rutile TiO₂ (P4₂/mnm, No. 136), Ni(Ti) defect, charge +1, spin 1/2, about C1 symmetry, nucleus: Ti with 6 O at 1.82 to 2.24 Å, 2.24 Å from the atom with the most spin by PBEsol on HSE06 geometries (remark: hardly checked against measurements for such a metal; this charge is never the stable one; the ground state is unsure) -> A_iso(⁴⁷Ti) 1.21 MHz, axial component of the ⁴⁷Ti hyperfine tensor, (A∥ − a_iso)/2 -0.07 MHz
hafnon (HfSiO₄), Ti(Hf)-Vac(Si) associate, charge -3, spin 1/2, about Cs symmetry, nucleus: Ti with 6 O at 1.75 to 2.39 Å, part of the defect, 3.73 Å from the atom with the most spin by DD-PBE0 on HSE06 geometries (remark: transition-metal guests' couplings missed their lab check) -> A_iso(⁴⁷Ti) 0.14 MHz, axial component of the ⁴⁷Ti hyperfine tensor, (A∥ − a_iso)/2 -0.12 MHz
4H-SiC (P6₃mc, No. 186), F(C)-Ti(Si) associate, 4H polytype, charge 0, spin 1/2, on the hexagonal site of Si and the quasi-cubic site of C, about Cs symmetry, nucleus: Ti with 3 C at 1.99 to 2.08 Å and 1 F at 2.02 Å, part of the defect and with the most spin by DFT-HSE06 (remark: transition-metal guests' couplings missed their lab check; much of the isotropic part may be the PAW potential's error; the orbital term is left out, and may be large) -> A_iso(⁴⁷Ti) 13.1 MHz